With r²SCAN on r²SCAN+rVV10 geometries, we obtain for the Sr_Hf defect at the head-to-tail 90° (011) domain wall in Pca21 HfO2 (twinned by (a,c,b) so that b and c swap, net defect charge -2, site (0, 0, 0) of the nonpolar prototype cell, 74 Å² of domain wall for each defect, wall propagation with oxygens staying within their cation tetrahedra) (remark: not checked against measurements) a total barrier to moving the same area of domain wall with no defect present of 0.064 eV.